Crystal, Case, Theory, Remark, Largest harmonic vibrational wavenumber with only the defect atoms free to move [1/cm], Atoms-in-molecules (AIM) charge on that oxygen atom [e]
O_i in amorphous InGaZnO4 with a low mass density of 5.53 g/cm³, "charge -2, as an oxide ion, with O bonded to Zn at 1.96 Å, Zn at 1.97 Å, In at 2.10 Å, In at 2.25 Å", r2SCAN, a learned potential made the glass, 546, -1.29